- surface reaction H2* + I* → HI* + H* on the Cu(111) surface: harmonic transition-state theory on rev-vdW-DF2 (remark: this method missed its lab check on barriers; probably too high; only an estimate, as no saddle converged) base-10 logarithm of the per-site forward rate constant in s⁻¹ at 200 °C and unit coverages -2.4, base-10 logarithm of the per-site forward rate constant in s⁻¹ at 300 °C and unit coverages -0.2, base-10 logarithm of the per-site forward rate constant in s⁻¹ at 400 °C and unit coverages 1.3, 300 °C reverse rate constant per site at unit coverages, log10(k/s⁻¹) 12.8
- reaction NiO(Cp)* → Ni(Cp)* + O* on Ni(111): harmonic transition-state theory on RPBE//rev-vdW-DF2 log10 of the forward rate constant in s⁻¹ at 200 °C 13.0, log10 of the forward rate constant in s⁻¹ at 300 °C 13.1, log10 of the forward rate constant in s⁻¹ at 400 °C 13.1, 300 °C reverse rate constant per site at unit coverages, log10(k/s⁻¹) 6.3
- dissociation of adsorbed W(CH3)3 into adsorbed W(CH3)2 and CH3 on the Si-terminated (112) surface of tetragonal WSi2: harmonic transition-state theory on optB88-vdW//rev-vdW-DF2 (remark: the same calculation in rev-vdW-DF2 missed its lab check on barriers; the saddle has no imaginary mode on a rigid slab; further bonds break past the saddle) log10 of the forward rate constant in s⁻¹ at 200 °C 9.2, log10 of the forward rate constant in s⁻¹ at 300 °C 9.8, log10 of the forward rate constant in s⁻¹ at 400 °C 10.2, 300 °C reverse rate constant per site at unit coverages, log10(k/s⁻¹) -5.6
- *SiH3Cl → *SiH2Cl + *H on the Co/Si-terminated CoSi(100) facet: harmonic transition-state theory on optB88-vdW//rev-vdW-DF2 (remark: the same calculation in rev-vdW-DF2 missed its lab check on barriers; it probably has a faster way to split) log10 of the forward rate constant in s⁻¹ at 200 °C 10.0, log10 of the forward rate constant in s⁻¹ at 300 °C 10.6, log10 of the forward rate constant in s⁻¹ at 400 °C 11.0, 300 °C reverse rate constant per site at unit coverages, log10(k/s⁻¹) 10.2, log₁₀ of the surface reaction probability per collision from the gas phase at 300 °C 0.0
- the reaction N(CH3)2* → CH3NCH2* + H* on Si-terminated C54-TiSi2(111) precovered with 8.8 Si per nm², 1.36 nm² cell: harmonic transition-state theory on rev-vdW-DF2 (remark: this method missed its lab check on clean surfaces' barriers) log10 of the forward rate constant in s⁻¹ at 200 °C -1.5, log10 of the forward rate constant in s⁻¹ at 300 °C 0.9, log10 of the forward rate constant in s⁻¹ at 400 °C 2.6, 300 °C reverse rate constant per site at unit coverages, log10(k/s⁻¹) 5.1
- elementary step Sc(C2H4)Cl2* → ScCl2* + C2H4* on Al3Sc(111) with mixed Al/Sc termination: harmonic transition-state theory on optB88-vdW//rev-vdW-DF2 (remark: the same calculation in rev-vdW-DF2 missed its lab check on barriers) log10 of the forward rate constant in s⁻¹ at 200 °C 9.7, log10 of the forward rate constant in s⁻¹ at 300 °C 10.5, log10 of the forward rate constant in s⁻¹ at 400 °C 11.1, 300 °C reverse rate constant per site at unit coverages, log10(k/s⁻¹) 10.2
- the reaction Mo(N(CH3)2)2N* + H* → Mo(N(CH3)2)N* + HN(CH3)2* on Mo/N-terminated β-Mo2N(001): harmonic transition-state theory on RPBE//rev-vdW-DF2 (remark: the saddle is only one stage's, and another may be higher; DFT didn't follow the whole path) base-10 logarithm of the per-site forward rate constant in s⁻¹ at 200 °C and unit coverages -3.2, base-10 logarithm of the per-site forward rate constant in s⁻¹ at 300 °C and unit coverages -0.3, base-10 logarithm of the per-site forward rate constant in s⁻¹ at 400 °C and unit coverages 1.7, 300 °C reverse rate constant per site at unit coverages, log10(k/s⁻¹) 4.2
- the reaction C2H5* → CH3CH* + H* on Al-terminated γ-TiAl(110): harmonic transition-state theory on RPBE//rev-vdW-DF2 log10 of the forward rate constant in s⁻¹ at 200 °C 1.4, log10 of the forward rate constant in s⁻¹ at 300 °C 3.3, log10 of the forward rate constant in s⁻¹ at 400 °C 4.6, 300 °C reverse rate constant per site at unit coverages, log10(k/s⁻¹) 2.9
- elementary step TiF* → Ti* + F* on the (100) surface of TiN with mixed N/Ti termination: harmonic transition-state theory on RPBE//rev-vdW-DF2 log10 of the forward rate constant in s⁻¹ at 200 °C -2.9, log10 of the forward rate constant in s⁻¹ at 300 °C -0.2, log10 of the forward rate constant in s⁻¹ at 400 °C 1.6, 300 °C reverse rate constant per site at unit coverages, log10(k/s⁻¹) 11.1
- reaction Co(NO)* → Co* + NO* on Si-terminated CoSi2(111) precovered with 2.7 Co per nm², slab cell with a surface area of 1.12 nm²: harmonic transition-state theory on RPBE//rev-vdW-DF2 (remark: the program warned about an electronic state) log10 of the forward rate constant in s⁻¹ at 200 °C -4.3, log10 of the forward rate constant in s⁻¹ at 300 °C -1.3, log10 of the forward rate constant in s⁻¹ at 400 °C 0.8, 300 °C reverse rate constant per site at unit coverages, log10(k/s⁻¹) -2.0
- splitting of chemisorbed AlH(CH3)I into adsorbed Al(CH3)I and a hydrogen adatom on Al-terminated θ-CuAl2(001): harmonic transition-state theory on optB88-vdW//rev-vdW-DF2 (remark: the same calculation in rev-vdW-DF2 missed its lab check on barriers) log10 of the forward rate constant in s⁻¹ at 200 °C 8.8, log10 of the forward rate constant in s⁻¹ at 300 °C 9.6, log10 of the forward rate constant in s⁻¹ at 400 °C 10.1, 300 °C reverse rate constant per site at unit coverages, log10(k/s⁻¹) 10.3, log₁₀ of the surface reaction probability per collision from the gas phase at 300 °C 0.0
- elementary step CHCHCHCHCH* → CHCHCH* + C2H2* on RhAl(110) with mixed Al/Rh termination: harmonic transition-state theory on optB88-vdW//rev-vdW-DF2 (remark: the same calculation in rev-vdW-DF2 missed its lab check on barriers) log10 of the forward rate constant in s⁻¹ at 200 °C 3.1, log10 of the forward rate constant in s⁻¹ at 300 °C 4.9, log10 of the forward rate constant in s⁻¹ at 400 °C 6.2, 300 °C reverse rate constant per site at unit coverages, log10(k/s⁻¹) 5.0